DFT results

At the SG4 level, Lu6TaO12 in R-3 shows a density of states within about 0.4 eV of the Fermi energy of 0.494 states/eV per atom.

According to rev-vdW-DF2, SnTe2 in #14 has a density of states within about 0.4 eV of the Fermi energy of 0.284 states/eV per atom.

At the SCAN+rVV10 level, In3NAs2 in P3m1 (at 3 GPa) shows a density of states within about 0.4 eV of the Fermi energy of 0.105 states/eV per atom.

At the PBEsol level, Ni8Pt3Fe in #10 (+3% biaxial strain in the (100) plane) shows a density of states within about 0.4 eV of the Fermi energy of 1.366 states/eV per atom, a spin polarization near EF of -47.50 %, a largest atomic spin magnetic moment of 2.918 μ_B, a strain-induced change in total energy of 21.40 meV per atom and a mean biaxial stress (tension positive) of 9.356 GPa.

At the r²SCAN+SOC level, Pd8SbP2 in #12 shows a density of states within about 0.4 eV of the Fermi energy of 0.367 states/eV per atom.

At the PBEsol level, La3TiSb5 in P63/mcm (-1% uniaxial strain along [11-20]) (remark: doubtful) shows a density of states within about 0.4 eV of the Fermi energy of 0.452 states/eV per atom and a strain-induced change in total energy of 0.678 meV per atom.

At the PBEsol level, Mn5Fe2Ni7 in P4/mmm (+3.6% biaxial strain in the (001) plane, other dimensions held) shows a density of states within about 0.4 eV of the Fermi energy of 0.858 states/eV per atom, a spin polarization near EF of -43.95 %, a largest atomic spin magnetic moment of 3.572 μ_B, a strain-induced change in total energy of 33.66 meV per atom and a mean biaxial stress (tension positive) of 11.95 GPa.

At the HSE06+D3(BJ) level, Bi4Ti in #72 shows a density of states within about 0.4 eV of the Fermi energy of 0.455 states/eV per atom.